With r2SCAN meta-GGA, we obtain for an added chlorine atom in amorphous TaN (in one cell, at the most stable site, with nearby atoms Ta 2.37, Ta 2.46, Ta 2.55, N 2.64, N 2.68 Å away) (remark: a most stable site has a host atom moved to another place, and a lower one may have been missed; a learned potential made the glass) a vibrational frequency of Cl in the fixed host (lowest of three modes) of 264 cm⁻¹, a vibrational frequency of Cl in the fixed host (middle of three modes) of 296 cm⁻¹ and a vibrational frequency of Cl in the fixed host (highest of three modes) of 398 cm⁻¹. Calculations on a surface O atom (bonded to H and Al, and to Al of the adsorbate; 0.5 Å below the adsorbate-free surface's top heavy atom) beside intact adsorbed AlMeCl2 on a-Al2O3 (7.2 OH/nm²) (coverage 0.90 per nm²) with PBEsol ΔSCF on r2SCAN+rVV10 geometries (remark: its lab check passed, but had no case like this; one small patch, and a learned potential made the glass; the surface is metastable, as it has a lower form) yield a core-level O 1s binding energy (from the vacuum level of the adsorbate-free surface, calibrated to one measured line) of 538.10 eV and a core-level O 1s binding-energy shift (relative to the substrate's own line) of 2.06 eV. Calculations on an O atom (bonded to 2 Ga and 1 Zn; 2.75 Å from the defect) at interstitial H (charge -1; as H on metal; nearest metals In at 1.8 Å, Ga at 2.7 Å, Ga at 2.7 Å, Zn at 2.8 Å and Zn at 2.9 Å) in amorphous In-Ga-Zn oxide (In:Ga:Zn = 1:3:2) with r2SCAN meta-GGA (remark: such values missed their lab check; a learned potential made the glass; usually not the lowest form at this charge) yield a quadrupole coupling C_Q of ¹⁷O of 5.55 MHz and a field-gradient asymmetry η of 0.54. Calculations on a Zn atom (bonded to 4 O; 2.43 Å from the defect) at interstitial H (charge +1; as a hydroxyl; nearest metals Zn at 2.4 Å, In at 2.6 Å, In at 2.7 Å, In at 2.8 Å and In at 2.8 Å) in a-InGaZnO4 (cooling rate 3 K/ps) with r2SCAN meta-GGA (remark: not checked against measurements; a learned potential made the glass; without the cell's charged background, about 0.2 eV higher per unit of positive charge; with the core hole its sign may differ) yield an initial-state Zn 1s binding-energy shift (relative to its element's mean in the defect-free film) of 0.03 eV and an initial-state Zn 1s binding-energy shift (relative to the same atom without the defect) of 0.15 eV.